Simulation summary

H in an interstitial position in ordered CuGaTe0.5S1.5 (C2, no. 5) was studied in r²SCAN with HSE06 band edges (remark: further charges may be stable), where its E_ZPL (hole capture, initial charge -1) equals 0.96 eV, its lattice reorganization energy λ (h⁺ capture, initial q = -1) equals 0.14 eV, its mean energy of the phonons coupled to hole capture by a centre of charge -1 equals 86 meV, its classical barrier for nonradiative hole capture in charge state -1 equals 1.22 eV, its emission peak energy for radiative hole capture in charge state -1 equals 0.82 eV and its free-to-bound emission linewidth at room temperature (hole capture in charge state -1) equals 0.27 eV.

Within r²SCAN with HSE06 band edges, Ni on Sn's site in Zn2SnSiAs4 (I-4) (remark: further charges may be stable) is found to have an E_ZPL (hole capture, initial charge -2) of 0.94 eV, a lattice reorganization energy λ (h⁺ capture, initial q = -2) of 0.10 eV, a mean energy of the phonons coupled to hole capture by a centre of charge -2 of 23 meV, a lower bound on the Huang–Rhys factor S for hole capture in charge state -2 of 4.4, a classical barrier for nonradiative hole capture in charge state -2 of 1.70 eV and an emission peak energy for radiative hole capture in charge state -2 of 0.83 eV.